DFT results

At the ωB97M-V/SMD//B3LYP-D4 with no outer waters level, aqueous [AuI2]⁻ (linear, singlet) shows a Wiberg bond order from Au to I of 0.47.